Simulation summary

Compound	Space group	Case	Theory	Energy relative to the unstrained cell [meV/atom]	Mean in-plane stress, positive in tension [GPa]
CSi3	P3m1	+2.4% biaxial strain in the (0001) plane	MACE-MPA-0 (machine-learned potential)	3.965	1.891